Crystal & Symmetry & System & Method & Remark & Formation energy [eV] \\
\hline
trigonal RbAg3Se2 & P-3m1, #164 & neutral Se_i, 36-atom host supercell, chemical potentials taken from the elemental phases & PET-OMat-S (machine-learned potential) & - & 0.9 \\
orthorhombic MnFe14Ga & Cmmm, #65 & neutral V_Fe (site 3 of 6), 32-atom host supercell, chemical potentials taken from the elemental phases & mBEEF & doubtful: it includes the strain energy of another functional's geometry & 1.4 \\